Simulation summary

We ran HSE06-D3(BJ)//r²SCAN+rVV10 on the reaction Hf(NH3)* + NH3(g) → Hf(NH3)2* at a top Hf atom (originally bonded to 6 F) on HfF4(100) facet (surface unit cell of 1.52 nm²) (remark: not checked against measurements) and found that its energy change on ligand uptake is -1.06 eV.